Calculated properties

With r2SCAN+rVV10, we obtain for 189Os Mössbauer spectroscopy of monoclinic Rb₂OsBr₄F₂ in C2/m an Os IS (vs. 189Ir source) of 0.94 mm/s. With r2SCAN, we obtain for 189Os Mössbauer spectroscopy of hexagonal LiMg₄Os₂H₁₃ in P6₃/mmc an Os IS (vs. 189Ir source) of 0.02 mm/s. Calculations on the 189Os Mössbauer spectrum of NdOs4As12 in Im-3 with r2SCAN yield an Os IS (vs. 189Ir source) of 0.44 mm/s. With r2SCAN, we obtain for 189Os Mössbauer spectroscopy of cubic Nb₆OsPt in Pm3̄ an Os IS (vs. 189Ir source) of -1.44 mm/s and an Os quadrupole coupling constant of 0.00 mm/s.